[PBEsol] LuAl23B48 (R-3m): total magnetic moment per atom = 0.00 μ_B/atom